Within HSE06 hybrid DFT, an O vacancy occupied by a single H atom in amorphous Ga-Sn-Zn-O (Ga:Sn:Zn = 1:2:4) (remark: a learned potential made the glass; not checked against measurements; leaves out levels buried in the valence band; some of its traps are shallow in r2SCAN, and may ionise in a larger cell) is found to have a standard deviation across sites of the occupied Kohn–Sham defect state energy, in the -1 charge state of 0.29 eV.
interstitial H in a non-crystalline In-Sn-Zn mixed oxide (In:Sn:Zn = 4:1:1 by moles of metal) was studied in HISS (remark: a learned potential made the glass; not checked against measurements; leaves out levels buried in the valence band; some of its traps are shallow in r2SCAN, and may ionise in a larger cell), where its site standard deviation of the occupied KS defect level for hydroxyl plus two trapped electrons at charge -1 equals 0.57 eV.
Within DD-PBE0, missing oxygen atom in amorphous In-Sn-Zn oxide with In, Sn and Zn in the atomic ratio 1:1:1 (remark: a learned potential made the glass; leaves out levels buried in the valence band; some of its traps are shallow in r2SCAN, and may ionise in a larger cell) is found to have a standard deviation across sites of the occupied Kohn–Sham defect state energy, in the 0 charge state of 0.33 eV.
oxygen vacancy (V_O) in amorphous indium aluminum oxide with In:Al = 2:1 was studied in r2SCAN meta-GGA (remark: a learned potential made the glass; probably too shallow; leaves out levels buried in the valence band; some of its traps are shallow in r2SCAN, and may ionise in a larger cell), where its standard deviation across sites of the occupied Kohn–Sham defect state energy, in the 0 charge state equals 0.29 eV.
interstitial H in a non-crystalline In-Al-Zn mixed oxide (In:Al:Zn = 3:1:2 by moles of metal) was studied in r2SCAN meta-GGA (remark: a learned potential made the glass; not checked against measurements; leaves out levels buried in the valence band; some of its traps are shallow in r2SCAN, and may ionise in a larger cell), where its site standard deviation of the occupied KS defect level for hydroxyl plus two trapped electrons at charge -1 equals 0.33 eV.